According to r2SCAN+U, U2O3 in No. 164 has a mass density of 11.16 g/cm³. According to r2SCAN+U+rVV10, FeOCl in No. 59 has a mass density of 3.62 g/cm³. As measured, FeOCl (Pmmn) has a density of 3.606 g/cm³ (single crystal, X-ray density). According to r2SCAN, LiFe2NbO6 in No. 43 has a mass density of 4.72 g/cm³, an energy above the convex hull of competing phases of 121 meV per atom and a cohesive energy Ec of 5.56 eV/atom. According to r2SCAN+rVV10, Li7Mn2AgBi4 in No. 8 has a mass density of 6.37 g/cm³ and a cohesive energy Ec of 2.64 eV/atom. According to r2SCAN+rVV10, NaLiSe in No. 62 has a mass density of 3.14 g/cm³, an energy above the convex hull of competing phases of -20 meV per atom and a cohesive energy Ec of 3.17 eV/atom. According to r2SCAN+U, KYCo2O5 in No. 113 has a mass density of 4.89 g/cm³ and an energy above the convex hull of competing phases of 42 meV per atom. At the r2SCAN level, TiVSe4 in No. 10 shows a mass density of 5.14 g/cm³, an energy above the convex hull of competing phases of 14 meV per atom, a cohesive energy Ec of 4.31 eV/atom and a density of states at the Fermi level of 0.25 per eV per atom. According to r2SCAN+rVV10, TeSeO4 in No. 4 has a mass density of 5.17 g/cm³, an energy above the convex hull of competing phases of 18 meV per atom and a cohesive energy Ec of 3.70 eV/atom. In experiments on TeSeO4 (Cc), the density is 4.927 g/cm³ (X-ray diffraction). At the r2SCAN+rVV10 level, α-BaZn2As2 in Pnma shows a mass density of 6.09 g/cm³, an energy above the convex hull of competing phases of -121 meV per atom and a cohesive energy Ec of 3.19 eV/atom. According to PBE, Gd2MnO6 in No. 121 has a mass density of 6.02 g/cm³, an energy above the convex hull of competing phases of 35 meV per atom, a cohesive energy Ec of 5.86 eV/atom and a density of states at the Fermi level of 0.54 per eV per atom. At the PBEsol level, Li5Pt2H12 in No. 166 shows a mass density of 4.31 g/cm³ and a density of states at the Fermi level of 0.09 per eV per atom. According to r2SCAN, SrMnRuGe2 in P4/nmm has a mass density of 6.55 g/cm³, an energy above the convex hull of competing phases of 7 meV per atom, a cohesive energy Ec of 4.34 eV/atom and a density of states at the Fermi level of 0.41 per eV per atom. According to r2SCAN, M'-LuTaO4 has a mass density of 9.77 g/cm³, an energy above the convex hull of competing phases of -64 meV per atom and a cohesive energy Ec of 7.47 eV/atom. When LuTaO4 (phase not stated) is measured, the density is 9.75 g/cm³. According to r2SCAN, MoF3 in No. 167 has a mass density of 4.47 g/cm³ and a cohesive energy Ec of 4.66 eV/atom. Experiment gives MoF3 (R-3c) a density of 4.64 g/cm³. At the r2SCAN+rVV10 level, FeTlAs in Pmm2 shows a mass density of 8.65 g/cm³, an energy above the convex hull of competing phases of 62 meV per atom, a cohesive energy Ec of 3.47 eV/atom and a density of states at the Fermi level of 0.36 per eV per atom. According to r2SCAN, Li4HgO3 in P-1 has a mass density of 5.52 g/cm³, an energy above the convex hull of competing phases of 74 meV per atom and a cohesive energy Ec of 3.51 eV/atom. According to r2SCAN+rVV10, spinel Lu2CdSe4 has a mass density of 6.80 g/cm³, an energy above the convex hull of competing phases of -5 meV per atom and a cohesive energy Ec of 4.75 eV/atom. Measurements on it find a density of 6.76 g/cm³ (spinel, X-ray density). At the r2SCAN level, K4MgP2 in No. 166 shows a mass density of 1.58 g/cm³, an energy above the convex hull of competing phases of 78 meV per atom and a cohesive energy Ec of 2.18 eV/atom. At the r2SCAN level, CaPb2OsO6 in No. 14 shows a mass density of 8.86 g/cm³, an energy above the convex hull of competing phases of -13 meV per atom, a cohesive energy Ec of 4.95 eV/atom and a density of states at the Fermi level of 0.21 per eV per atom. At the PBE level, Os7ZnB2 in No. 156 shows a mass density of 18.43 g/cm³, a cohesive energy Ec of 7.30 eV/atom and a density of states at the Fermi level of 0.48 per eV per atom. According to PBE, ReO3 in No. 136 has a mass density of 8.16 g/cm³, an energy above the convex hull of competing phases of 197 meV per atom and a cohesive energy Ec of 5.78 eV/atom. Measurements on ReO3 (Pm-3m) find a density of 7.43 g/cm³. At the r2SCAN level, WRh6Pt2Zn in No. 10 shows a mass density of 14.68 g/cm³, a cohesive energy Ec of 5.55 eV/atom and a density of states at the Fermi level of 0.93 per eV per atom. At the r2SCAN level, Mn2Ni3Sb2 in I-42d shows a mass density of 8.32 g/cm³, an energy above the convex hull of competing phases of 68 meV per atom, a cohesive energy Ec of 3.91 eV/atom and a density of states at the Fermi level of 0.45 per eV per atom. At the PBE level, SmSI in Pca21 shows a mass density of 5.67 g/cm³ and an energy above the convex hull of competing phases of 51 meV per atom. When SmSI (rhombohedral, R-3m) is measured, the density is 5.27 g/cm³ (X-ray density). At the r2SCAN+U level, LiMn3Cr2O8 in No. 8 shows a mass density of 4.57 g/cm³ and an energy above the convex hull of competing phases of 15 meV per atom. At the r2SCAN+rVV10 level, KHSO4 in No. 4 shows a mass density of 2.42 g/cm³ and a cohesive energy Ec of 4.23 eV/atom. When KHSO4 (mercallite, Pbca) is measured, the density is 2.322 g/cm³. At the r2SCAN level, CsNiO2 in No. 122 shows a mass density of 5.30 g/cm³ and a cohesive energy Ec of 3.99 eV/atom. At the r2SCAN+rVV10 level, TcBr4 in No. 139 shows a mass density of 4.93 g/cm³, an energy above the convex hull of competing phases of 253 meV per atom, a cohesive energy Ec of 2.83 eV/atom and a density of states at the Fermi level of 0.41 per eV per atom. According to optB86b-vdW, La2GeI2 in No. 166 has a mass density of 5.43 g/cm³ and an energy above the convex hull of competing phases of -9 meV per atom. At the r2SCAN level, CsBiNb2O7 in Amm2 shows a mass density of 6.04 g/cm³, an energy above the convex hull of competing phases of 20 meV per atom and a cohesive energy Ec of 5.71 eV/atom. According to r2SCAN, SrP2N4 in No. 8 has a mass density of 3.95 g/cm³, an energy above the convex hull of competing phases of 16 meV per atom and a cohesive energy Ec of 5.00 eV/atom. According to r2SCAN+rVV10, InSn2Br5 in No. 140 has a mass density of 5.12 g/cm³, an energy above the convex hull of competing phases of 0 meV per atom and a cohesive energy Ec of 2.94 eV/atom.